Simulation summary

reaction Ir(MeCp)(chd)* → Ir(cyclo[C(CH2)CHCHCHCH])(chd)* + H* on Ir(100), chd: 1,3-cyclohexadiene / RPBE//rev-vdW-DF2 (remark: this method puts whole depositions too far uphill; an adsorbate's ring lies on the surface, and has nearly left its metal) / ΔE of reaction with adsorbates at infinite separation: -0.93 eV